Calculated properties

Mn/Al(111) (single adatom), unreacted on the surface
functional: PBEsol
remark: the same calculation in r2SCAN+rVV10 missed its lab check
energy required to remove the adatom from the surface to vacuum as a free atom: 2.51 eV

a single Fe adatom on W(110), with half a layer of O in threefold hollows (2×1), including any reaction with the surface
functional: RPBE
remark: the same calculation in r2SCAN+rVV10 missed its lab check; it reacts with the surface, and a lower structure may well be missing
energy required to remove the adatom from the surface to vacuum as a free atom: 2.96 eV

single Bi adatom on β-Si3N4(10-10) with 4.5 NH2 and 4.5 NH per nm², unreacted on the surface
functional: PBEsol
remark: the same calculation in r2SCAN+rVV10 missed its lab check
energy required to remove the adatom from the surface to vacuum as a free atom: 0.15 eV

Mo/GaAs(110) (single adatom, bare surface), reactive adsorption included
functional: r2SCAN+rVV10
remark: this method missed its lab check; may include a change of the surface itself; an atom lies within the surface; it reacts with the surface, and a lower structure may well be missing
energy required to remove the adatom from the surface to vacuum as a free atom: 3.10 eV

Bi/Ge(100)-p(2×2) (single adatom, clean surface with buckled dimers), unreacted on the surface
functional: r2SCAN+rVV10
remark: this method missed its lab check; may include a change of the surface itself
energy required to remove the adatom from the surface to vacuum as a free atom: 2.35 eV

a single Mn adatom on hydroxylated monoclinic HfO2(-111), with 2.3 terminal OH and 2.3 bridging OH per nm², unreacted with the surface
functional: r2SCAN+rVV10
remark: this method missed its lab check
energy required to remove the adatom from the surface to vacuum as a free atom: 1.36 eV

single Mg adatom on bare C54-TiSi2(001), unreacted on the surface
functional: PBEsol
remark: the same calculation in r2SCAN+rVV10 missed its lab check; rests on an intact structure that is metastable against reacting with the surface; the thin slab distorts; the surface is metastable, as it has a lower form
energy required to remove the adatom from the surface to vacuum as a free atom: 1.18 eV

a single Mg adatom on monolayer MoTe2, unreacted with the surface
functional: rev-vdW-DF2
remark: the same calculation in r2SCAN+rVV10 missed its lab check
energy required to remove the adatom from the surface to vacuum as a free atom: 0.29 eV

a single Sn adatom on bare RuO2(110), unreacted with the surface
functional: RPBE
remark: the same calculation in r2SCAN+rVV10 missed its lab check; the slab's magnetism may be an artefact
energy required to remove the adatom from the surface to vacuum as a free atom: 3.29 eV

a single Fe adatom on bare NiAl(110), unreacted with the surface
functional: r2SCAN+rVV10
remark: this method missed its lab check
energy required to remove the adatom from the surface to vacuum as a free atom: 3.55 eV

single Nb adatom on α-cristobalite SiO2(101) with 2.4 OSiMe3 and 2.4 OH per nm², unreacted on the surface
functional: rev-vdW-DF2
remark: the same calculation in r2SCAN+rVV10 missed its lab check; an atom lies within the surface; rests on an intact structure that is metastable against reacting with the surface; the program warned about an electronic state
energy required to remove the adatom from the surface to vacuum as a free atom: 1.00 eV